[transition-state theory on optB88-vdW//r2SCAN+rVV10] amorphous HfO2 with 6.7 F per nm², reaction MoO2Cl2 → MoO2Cl* + Cl* at a full inhibitor layer of (dimethylamino)trimethylsilane (bound by SiMe3(NMe2) + F* → C2H6N* + SiC3H9F; 2.5 per nm²), less one molecule per cell,, 1.19 nm² cell, gas at 10 Pa (remark: not checked against measurements; one patch of a glass that a learned potential made; the slab has a lower form; with estimated vibrations): log10 of the rate constant of the reaction from the adsorbed state in s⁻¹ (400 °C) = 6.4